We ran r2SCAN with HSE06's shift on a-Si$_{0.53}$B$_{0.47}$O$_{0.792}$N$_{0.648}$ (remark: a learned potential made the glass) and found that its calculated optical band gap (Tauc) is 5.11 eV and its refractive index at a wavelength of 633 nm is 1.666.
When amorphous Ge36Te64 is calculated with r2SCAN with HSE06's shift (remark: a learned potential made the glass), the refractive index at a wavelength of 1550 nm is 4.571.
We ran HSE06 on a-Ge$_{11.5}$As$_{24}$Sb$_{11}$Se$_{53.5}$ (remark: a learned potential made the glass) and found that its calculated band gap excluding tail states is 2.07 eV.
When a-Si$_{0.95}$Al$_{0.05}$O$_{1.536}$N$_{0.293}$ is calculated with r²SCAN (remark: a learned potential made the glass), the total dielectric constant (electronic + ionic) is 4.38.
We ran r2SCAN+rVV10 on a-Ag$_6$Te$_{44}$Se$_{50}$ (remark: a learned potential made the glass) and found that its gravimetric density is 5.472 g/cc, its modulus of elasticity is 20.0 GPa, its average CN is 2.51, its avg. bond length is 2.654 angstrom and its ΔE$_{form}$ is 0.0884 eV atom⁻¹.
We ran r²SCAN on a-Si$_{0.38}$Al$_{0.37}$Y$_{0.25}$O$_{0.676}$N$_{0.676}$ (remark: a learned potential made the glass) and found that its total dielectric constant (electronic + ionic) is 11.5.
When a-Si$_{0.7}$Y$_{0.3}$O$_{0.758}$N$_{0.728}$ is calculated with r²SCAN (remark: a learned potential made the glass), the total dielectric constant (electronic + ionic) is 10.4.
We ran r²SCAN on a-Ge$_{24}$Te$_{26}$Se$_{50}$ (remark: a learned potential made the glass) and found that its total dielectric constant (electronic + ionic) is 11.4.
When a-As$_5$Sb$_{35}$Te$_{12}$Se$_{48}$ is calculated with r2SCAN with HSE06's shift (remark: a learned potential made the glass; this method failed a lab check: Tauc gap, between like materials), the calculated optical band gap (Tauc) is 1.14 eV.
We ran r2SCAN with HSE06's shift on a-As$_{40}$Se$_{60}$ (remark: a learned potential made the glass) and found that its refractive index at a wavelength of 1550 nm is 2.830.
We ran r2SCAN with HSE06's shift on a-Si$_{20}$C$_{30}$O$_{10}$H$_{40}$ (2.384 g/cc) (remark: a learned potential made the glass; this method failed a lab check: refractive index) and found that its refractive index at a wavelength of 633 nm is 2.078.
We ran r2SCAN with HSE06's shift on a-Al$_{0.59}$Si$_{0.41}$O$_{0.766}$N$_{0.626}$ (remark: a learned potential made the glass) and found that its calculated optical band gap (Tauc) is 4.71 eV and its refractive index at a wavelength of 633 nm is 1.831.
When a-Si$_{67}$C$_6$N$_7$H$_{20}$ (at.%, 2.205 g/cc) is calculated with r2SCAN with HSE06's shift (remark: a learned potential made the glass; this method failed a lab check: refractive index), the refractive index at a wavelength of 633 nm is 3.595.
We ran r²SCAN on amorphous Ti42Nb32Zr26 oxide (remark: a learned potential made the glass) and found that its total dielectric constant (electronic + ionic) is 24.0.
We ran r2SCAN+rVV10 on a-Ge$_{20}$Te$_{32}$Se$_{24}$S$_{24}$ (remark: a learned potential made the glass) and found that its gravimetric density is 4.311 g/cc, its modulus of elasticity is 17.0 GPa, its average CN is 2.45, its avg. bond length is 2.440 angstrom and its ΔE$_{form}$ is -0.103 eV atom⁻¹.
We ran r2SCAN with HSE06's shift on amorphous Zn77Ge13W10 oxide (remark: a learned potential made the glass) and found that its refractive index at a wavelength of 633 nm is 1.972.
When amorphous 73Ta$_2$O$_5$·27La$_2$O$_3$ is calculated with r²SCAN (remark: a learned potential made the glass), the total dielectric constant (electronic + ionic) is 17.3.
When amorphous 24.2Al$_2$O$_3$·43.5SiO$_2$·32.3MgO is calculated with a learned potential, the specific mass is 2.642 g/cc, the number of atoms per unit volume is 78.80 atoms/nm³ and the mean cationic coordination number is 4.314.
When amorphous 66.7ZrO$_2$·22Nb$_2$O$_5$·11.3Bi$_2$O$_3$ is calculated with r2SCAN+rVV10 (remark: a learned potential made the glass), the gravimetric density is 5.784 g/cc, the modulus of elasticity is 93.1 GPa, the mean cationic coordination number ⟨CN⟩ is 6.14, the avg. bond length is 2.121 angstrom and the ΔE$_{form}$ is -3.04 eV atom⁻¹.
When amorphous 43.9La$_2$O$_3$·56.1SiO$_2$ is calculated with r²SCAN (remark: a learned potential made the glass), the energy of formation per atom is -3.442 eV atom⁻¹.
We ran a learned potential on a-Ge$_{32}$Si$_{14}$Sb$_{14}$S$_{40}$ and found that its specific mass is 3.354 g/cc, its number of atoms per unit volume is 35.41 atoms/nm³ and its mean coordination number (MCN) is 3.095.
We ran r2SCAN with HSE06's shift on amorphous 33.3La$_2$O$_3$·49.3PbO·17.3HfO$_2$ (remark: a learned potential made the glass) and found that its calculated optical band gap (Tauc) is 3.22 eV and its refractive index at a wavelength of 633 nm is 2.212.
We ran r2SCAN+rVV10 on amorphous 46.7Al$_2$O$_3$·20Y$_2$O$_3$·33.3SiO$_2$ (remark: a learned potential made the glass) and found that its gravimetric density is 3.567 g/cc, its modulus of elasticity is 122 GPa, its mean cationic coordination number ⟨CN⟩ is 4.90, its avg. bond length is 1.944 angstrom and its ΔE$_{form}$ is -3.33 eV atom⁻¹.
When amorphous 89.5SiO$_2$·10.5B$_2$O$_3$ is calculated with r2SCAN with HSE06's shift (remark: a learned potential made the glass), the calculated optical band gap (Tauc) is 8.47 eV and the refractive index at a wavelength of 633 nm is 1.450.
We ran r2SCAN with HSE06's shift on a-Si$_{0.54}$Al$_{0.46}$O$_{1.354}$N$_{0.277}$ (remark: a learned potential made the glass) and found that its calculated optical band gap (Tauc) is 5.70 eV and its refractive index at a wavelength of 633 nm is 1.675.
We ran r2SCAN with HSE06's shift on a-Si$_{0.95}$Al$_{0.05}$O$_{0.067}$N$_{1.272}$ (remark: a learned potential made the glass) and found that its calculated optical band gap (Tauc) is 4.56 eV and its refractive index at a wavelength of 633 nm is 2.037.
We ran r2SCAN with HSE06's shift on a-Sb$_{40}$Se$_{23}$S$_{37}$ (remark: a learned potential made the glass) and found that its refractive index at a wavelength of 1550 nm is 2.981.
When a-Si$_{12}$B$_9$C$_{79}$ (3.038 g/cc) is calculated with r2SCAN+rVV10 (remark: a learned potential made the glass), the modulus of elasticity is 489 GPa, the average CN is 3.85, the avg. bond length is 1.649 angstrom, the ΔE$_{form}$ is 0.548 eV atom⁻¹ and the scalar pressure is 7.0 GPa.
We ran r2SCAN with HSE06's shift on amorphous 90.5Ta$_2$O$_5$·9.5GeO$_2$ (remark: a learned potential made the glass) and found that its calculated optical band gap (Tauc) is 4.63 eV and its refractive index at a wavelength of 633 nm is 2.067.
We ran r²SCAN on amorphous Fe$_{42}$Co$_{35}$B$_{15}$C$_8$ alloy (remark: a learned potential made the glass) and found that its gravimetric density is 7.717 g/cc, its average CN is 11.8, its avg. bond length is 2.425 angstrom and its ΔE$_{form}$ is 0.0842 eV atom⁻¹.
We ran r2SCAN with HSE06's shift on amorphous 35.1In$_2$O$_3$·37.8SiO$_2$·27WO$_3$ (remark: a learned potential made the glass) and found that its calculated optical band gap (Tauc) is 3.91 eV and its refractive index at a wavelength of 633 nm is 1.885.
When amorphous Ge34Ga15Si11S40 is calculated with r2SCAN+D3 (remark: a learned potential made the glass), the energy of formation per atom is -0.245 eV atom⁻¹.